Calculated properties

DFT (PBEsol) gives Ni₉Co₂Fe (P4/mmm, tetragonal) (at 4 GPa) an elastic constant C13 of 205.2 GPa, an elastic constant C33 of 346.9 GPa, an elastic constant C44 of 166.3 GPa, a largest spin moment on one atom of 2.769 μB, a Poisson's ratio (Hill average) of 0.297 and a longitudinal speed of sound in a polycrystal of 6.596 km/s.
rev-vdW-DF2 gives VTe₂ (R3m, rhombohedral) (at 1.5 GPa) a density of states within about 0.2 eV of the Fermi level of 0.532 states/eV per atom, a mean Fermi velocity of 2.512 10⁵ m/s, a spin polarisation near the Fermi level of -44.01 % and a largest spin moment on one atom of 0.794 μB.
r2SCAN+rVV10 predicts that VSnS2Se2 (C2/m) has a magnetic moment of 0.18 μB/atom.
HSE06+D3 gives CCl₂F₂ (Fdd2, orthorhombic) a computed smallest direct gap of 7.627 eV.